Computed values

| compound | space group | method | remark | lowest ω_opt(Γ) (< 0 if imaginary) [cm⁻¹] |
|---|---|---|---|---|
| PSeTi | Immm, orthorhombic | PET-OMAD-S (machine-learned potential) | - | 131.5 |
| NbMoO4 | I-4m2 | DFT (PBEsol) | - | 152.9 |
| MoPd8 | I4/mmm, tetragonal | PET-OMAD-S (machine-learned potential) | - | 120.1 |
| Mn2TiS4 | Cm | PET-OMat-S (machine-learned potential) | - | 135.1 |
| Fr2H6Pd | Fm-3m, cubic | PET-MAD-S 1.6 (machine-learned potential) | - | 48.59 |
| NbMnAs | P-62m | DFT (PBEsol) | not the ground state | 97.96 |
| Au2BaMgZn2 | P-3m1, trigonal | PET-OMAD-S (machine-learned potential) | - | 51.67 |
| TaCo4Al3 | I4/mmm | PET-OMat-S (machine-learned potential) | - | 164.6 |
| CoFe4Ga | P4/mmm, tetragonal | PET-OMat-S (machine-learned potential) | - | 126.8 |
| Al5BaSc4 | P4/mmm, tetragonal | DFT (PBEsol) | - | 68.59 |
| CuGaMn | P63/mmc, hexagonal | SevenNet-0 (machine-learned potential) | - | 47.97 |
| AlLuMgO4 | R3m, rhombohedral | DFT (PBEsol) | - | 115.1 |
| Al2BaPt2 | P4/nmm, tetragonal | DFT (PBEsol) | - | 47.41 |
| Pb2SeSn2Te3 | R-3m, rhombohedral | PET-OMat-S (machine-learned potential) | - | -28.27 |
| C2HfIn2V3 | P3m1, trigonal | PET-MAD-S 1.6 (machine-learned potential) | - | 62.59 |
| LaPtGe3 | P2/m | DFT (PBEsol) | - | -59.38 |
| BaRhO6I | P312 | SevenNet-l3i5 (machine-learned potential) | - | 88.24 |
| Y3PdZn2 | P4/mmm | DFT (PBEsol) | - | 72.93 |
| BiIrSb | P21/c, monoclinic | DFT (PBEsol) | - | 56.32 |
| Cu2Sc2Sn | Cmmm, orthorhombic | SevenNet-0 (machine-learned potential) | - | 73.66 |
| NiTi4Zn | P4/mmm, tetragonal | PET-OMat-S (machine-learned potential) | - | 118.7 |
| Sr4Mg3 | I4/mmm | SevenNet-0 (machine-learned potential) | - | 26.83 |
| Fe3VZr2 | P63/mmc, hexagonal | DFT (PBEsol) | - | 81.11 |
| Co2Ni | I41/amd, tetragonal | PET-OMat-S (machine-learned potential) | - | 115.5 |
| F6FeY | Fm-3m, cubic | DFT (PBEsol) | - | 31.45 |
| Ge2Sn2Sr | P-3m1, trigonal | DFT (PBEsol) | - | 72.22 |
| CuMg3Si2Y3 | P-62m, hexagonal | PET-OMAD-S (machine-learned potential) | - | 119.0 |
| Bi2PTi6 | P-62m, hexagonal | DFT (PBEsol) | - | 82.53 |
| OPoSr2 | P4/nmm, tetragonal | PET-MAD-S 1.6+D3(BJ) (machine-learned potential) | - | 38.47 |
| In6Sc5Ti | Immm, orthorhombic | MACE-MPA-0 (machine-learned potential) | - | 70.75 |
| CoSi2TaZr | I-4m2, tetragonal | r2SCAN meta-GGA | - | 115.4 |
| MoCo2Al | Fm-3m | PET-OMat-S (machine-learned potential) | - | 184.8 |